intermediate of the gas-phase ligand exchange Ir(acac)3 + BH3 → IrH(acac)2 + BH2OC(CH3)(CHC(CH3)(O)), singlet, with both the old and the new bonds; acac: acetylacetonate; ωB97X-D3(BJ); B–O separation for the bond created by the reaction 1.49 Å; Mayer bond order of the B–O bond formed in the reaction 0.86
α-alumina (space group R-3c), Ga_Al-N_O pair, charge 0, spin 1/2, about C1 symmetry, nucleus: O with 4 Al at 1.87 to 2.02 Å, 2.66 Å from the atom with the most spin; r²SCAN on HSE06 geometries (remark: in a test radical the isotropic part was over 25% off the all-electron value); isotropic hyperfine interaction with the oxygen-17 nucleus -17.6 MHz; ¹⁷O anisotropic HFCC A_aniso (A∥ = A_iso + 2A_aniso) -8.31 MHz
bare (10-10)-oriented wurtzite ZnO substrate, reaction InMe2* → InMe* + Me* (further dissociation; following InMe3 → InMe2* + Me*; the grafted In is bonded to two O of the surface), 1.34 nm² cell; r²SCAN+rVV10; Bader charge on the reacting O atom in the transition state -1.28 e; Bader charge on the reacting Zn atom in the transition state 1.10 e; Bader charge on the reacting In atom in the transition state 1.56 e; Bader charge on the reacting C atom in the transition state -0.34 e
diffusion of tungsten in bulk ruthenium; RPBE+D4 (remark: the same calculation in r2SCAN missed its lab check); activation energy of diffusion, Ea, with any defect formation energy included 5.72 eV
MoP (space group P-6m2), Mg migration by the vacancy mechanism, on Mo's site, paired with a vacancy of Mo; r²SCAN (remark: this method missed its lab check; a structure wasn't relaxed in its final electronic state; a saddle isn't fully relaxed); extrinsic diffusion activation energy (fixed vacancy concentration) 3.72 eV
amorphous Ga-Zn oxide (Ga:Zn = 5:1), metal atom (of those within 4 Å) whose 1s level changes most at interstitial H (charge +1); HSE06 on r²SCAN geometries (remark: such values missed their lab check; a learned potential made the glass; some sites include a lasting rearrangement of the glass); mean absolute value of the quadrupole coupling C_Q of ⁷¹Ga at the 5 sites bonded to 5 O atoms 18.1 MHz
reaction Rh(acac)(cod)* → Rh(cod)* + acac* on Rh(211) precovered with 1.1 acac per nm², 1.78 nm² cell, acac: acetylacetonate, cod: 1,5-cyclooctadiene; harmonic transition-state theory on RPBE//rev-vdW-DF2 (remark: the barrier may be far too high, as the path may not begin at the reactant's lowest pose; may be too fast, as any rise to the separated fragments isn't counted); log₁₀ of the reaction probability per gas-surface collision at 300 °C, without blocking by the layer -20.5
gas-phase addition MoO2Br2 + SiH3N(CH3)2 → MoO(N(CH3)2)(SiH3O)Br2; PW6B95-D3(BJ)//ωB97X-D3(BJ) (remark: not checked against measurements); ΔrH(298 K) -87.1 kJ mol⁻¹